monoclinic Cu2 Ru1 Y8(100) surface (C2/m), 8.1 Å thick layer / HSE06 hybrid DFT / computed energy gap: 0.00 eV
monoclinic As4 Ga1 In7 Sb4 (Pm), Si dopant on an As site (site 1 of 4), 1 of 8 replaced / r2SCAN meta-GGA / a-axis length: 7.732 angstrom / b: 4.378 angstrom / unit cell dimension c: 14.79 angstrom / mean distance between the dopant and its 4 nearest neighbours: 2.536 angstrom / relative change in mean atomic volume: -0.585 %
O2 Zr1, (110)-oriented slab, around 7 angstroms thick, outermost oxygen swapped out for selenium / HSE12s / VBM depth below vacuum: 4.86 eV
tetragonal Se2 Te1 Zn3 (I4̄m2) / r²SCAN+SOC (remark: doubtful: it includes the strain energy of another functional's geometry) / ΔEf: -0.73 eV per atom
Hf4C2SbTe (P-6m2), Mo substituting for Sb, 1 in 4 / r²SCAN+SOC / DOS within ~0.4 eV of EF: 0.325 states/eV per atom
orthorhombic Cr1 Ir1 O8 Sc2 (Cmmm) / r2SCAN meta-GGA / a-axis length: 6.465 angstrom / b: 6.659 angstrom / unit cell dimension c: 6.170 angstrom
rhombohedral C1 P3 Se3 Y8 (R3̄m), Lu dopant on an Y site (6-fold site), 1 of 16 replaced / optB88-vdW / DOS within ~0.4 eV of EF: 0.484 states/eV per atom
orthorhombic Ir1 Pd1 Te3(110) surface (Cmc2₁), 8.0 Å thick layer / DFT-LDA / E_vac − EF: 5.08 eV
Cu2Ti3CrS8 (R-3m), Sb substituting for S (next to 1 Cu and 3 Ti), 1 in 16 / PBEsol+DMFT (remark: not the ground state) / long-time d-shell moment in the paramagnet (maximum over sites): 3.264 Bohr magnetons / max. d-shell μ_inst: 3.475 Bohr magnetons
TaVAl6 (P4/mmm) / r2SCAN meta-GGA / ΔEf: -0.35 eV per atom
tetragonal Al2 C1 S1(110) surface (I4̄2d), 10.6 Å thick layer / r2SCAN meta-GGA / VBM depth below vacuum: 5.31 eV
trigonal Ge1 Si1 (P3m1), S dopant on a Ge site (site 1 of 3), 1 of 12 replaced / PET-OMAD-S (machine-learned potential) / substitutional energy: 1.04 eV
FeAs2O (Pmc21) / PBEsol+DMFT / long-time d-shell moment in the paramagnet (maximum over sites): 3.764 Bohr magnetons / max. d-shell μ_inst: 3.805 Bohr magnetons
monoclinic Ba6 Pt1 S5(010) surface (C2/m), 6.7 Å thick layer / DFT (PBEsol) / surface energy per unit area: 0.79 J m⁻²
orthorhombic C1 Mn3 Sn1 (Cmcm) / SevenNet-l3i5 (machine-learned potential) / Debye temperature (elastic): 400.0 K
monoclinic As7 Cu6 Pb1 Pt2 Sr4 (Cm), dopant pair: middle / BEEF-vdW / DOS within ~0.4 eV of EF: 0.369 states/eV per atom